crystal, space group, system, theory, remark, relative decrease in lattice thermal conductivity κL at 300 K [%], additional thermal resistivity at 300 K [m K/kW]
4H-SiC, #186, "Cd substituting for Si (CdSi), 4H polytype, hexagonal silicon site, q = +1, 3 unpaired spins, without phonon-carrier scattering, defect density 1e20 cm⁻³, orientation-averaged", r2SCAN + T-matrix and Boltzmann transport, this method missed its lab check on dopants that give free carriers; the defect's scattering is probably a little low; leaves out scattering by the defect's spin or reorientation, 64, 4.1